DFT results

Calculations on As-substituted zinc blende GaN (4.17% of anion sites) (supercell of Ga$_{48}$N$_{46}$As$_2$, σ$_{ij}$ = 0 for all components) with r2SCAN+rVV10 (remark: not checked against measurements) yield an a-axis lattice parameter of 4.536 Å.